## a-SiO₂ slab with 4.1 surface OH per nm², MoO2Br2 adsorbed on a full inhibitor layer of (dimethylamino)trimethylsilane (bound by SiMe3(NMe2) + H* → SiC3H9* + C2H7N; 2.8 per nm²), less one molecule per cell,, 1.45 nm² cell
transition-state theory on optB88-vdW//r2SCAN+rVV10 results
remark: not checked against measurements; one patch of a glass that a learned potential made; the slab has a lower form; with estimated vibrations
log10 of the rate constant of molecular desorption in s⁻¹ (250 °C): 11.7
log10 of the rate constant of molecular desorption in s⁻¹ (400 °C): 12.9

## amorphous InGaZnO4 of low density (5.24 g/cm³), Zn atom (bonded to 4 O; 3.27 Å from the defect) at interstitial H (charge -1; as H on metal; nearest metals Zn at 1.6 Å, Zn at 1.8 Å, Zn at 3.3 Å, Ga at 3.4 Å and Ga at 3.7 Å)
LAK on r2SCAN geometries results
remark: such values missed their lab check; a learned potential made the glass; usually not the lowest form at this charge
quadrupole coupling C_Q of ⁶⁷Zn: 32.4 MHz